Si(OEt)4 adsorbed on amorphous SiO2 with 4.1 OH per nm², not dissociated, surface concentration 0.69E14 cm-2 by r2SCAN+rVV10 (remark: one small patch, and a learned potential made the glass; the surface is metastable, as it has a lower form) => shortest donor-H-to-acceptor distance in O-H···O hydrogen bonds from the surface 1.62 Å, largest change in C–O bond distance upon adsorption 0.021 Å, largest change in Si–O bond distance upon adsorption 0.014 Å
MeOH adsorbed on amorphous Si3N4 with 4.3 NH2 and 4.3 NH per nm², not dissociated, surface concentration 0.86E14 cm-2 by r2SCAN+rVV10 (remark: one small patch, and a learned potential made the glass; the surface is metastable, as it has a lower form) => d_min(H···N) for O-H···N hydrogen bonds donated by the adsorbate 1.95 Å, largest change in O–H bond distance upon adsorption 0.024 Å, largest change in C–H bond distance upon adsorption 0.008 Å, largest change in C–O bond distance upon adsorption -0.004 Å
PhSH adsorbed on hydroxylated α-Al2O3(0001), with 15.3 bridging OH per nm², not dissociated, surface concentration 0.73E14 cm-2 by r2SCAN+rVV10 => d_min(H···O) for S-H···O hydrogen bonds donated by the adsorbate 2.16 Å, largest change in S–H bond distance upon adsorption 0.014 Å, largest change in S–C bond distance upon adsorption 0.011 Å